## Cs4LiInSn3 (Cc, no. 9)
TASK results
calculated difference between the minimum direct gap and the fundamental gap with the TASK functional: 0.00 eV

## Ca2SnS4 (C2/m)
TASK results
calculated difference between the minimum direct gap and the fundamental gap with the TASK functional: 0.16 eV

## LiTi2S3Cl3 (P-31m)
TASK results
calculated difference between the minimum direct gap and the fundamental gap with the TASK functional: 0.16 eV

## P4S10 (phosphorus(V) sulfide) (P-1, no. 2)
TASK results
calculated difference between the minimum direct gap and the fundamental gap with the TASK functional: 0.02 eV

## KLaAg6Sc3TaO12 (P312)
TASK results
calculated difference between the minimum direct gap and the fundamental gap with the TASK functional: 0.00 eV

## KNdAg6Sc3NbO12 (P312)
TASK results
remark: 4f levels left out
calculated difference between the minimum direct gap and the fundamental gap with the TASK functional: 0.03 eV

## Ga2GeTe3 (R3m)
TASK results
calculated difference between the minimum direct gap and the fundamental gap with the TASK functional: 0.45 eV

## K2Ca2NClF2 (R-3m, no. 166)
TASK results
calculated difference between the minimum direct gap and the fundamental gap with the TASK functional: 0.00 eV